DFT results

| Formula | Space group | Method | Crystallographic density D_x [g/cc] | Energy relative to competing phases [meV/atom] | Cohesive energy [eV/atom] | N(E_F) [per eV per atom] |
|---|---|---|---|---|---|---|
| Ce2CrN3 (cerium chromium nitride) | Immm, No. 71 | r²SCAN | 7.59 | -59 | 5.78 | 0.38 |